First-principles data

Task: estimate the r2SCAN+rVV10 result for GeS2 (P41212).
Answer: heat of formation -0.42 eV/atom
Experimentally, GeS2 (phase not stated) has a formation enthalpy of -125.4 kJ/mol (298 K).

Q: What does RPA@r2SCAN give for Ca1 Se2 Sn1 (#166) (remark: doubtful: it includes the strain energy of another functional's geometry)?
A: The heat of formation is -1.29 eV/atom.